potassium calcium bromide (KCaBr3) in Cmcm, orthorhombic | r2SCAN+rVV10 | net spin moment: 0.00 μB/atom
Rb2NaCrCl6 in Fm-3m, cubic | r2SCAN+U+rVV10 | maximum on-site magnetic moment: 2.73 μ_B | magnetic polarization J: 0.00 T | energy change from FM to the most stable non-FM ordering: -1 meV per magnetic atom
La2SnI2 in P-3m1, trigonal | r²SCAN | E_form: -1.44 eV/atom
MnSnF4 in Cc, monoclinic | r²SCAN | energy by which the lowest altermagnetic ordering is favored over its best non-AM competitor: 1.8 meV per magnetic atom | mean altermagnetic band splitting: 0.024 eV | maximal altermagnetic spin-splitting energy: 0.14 eV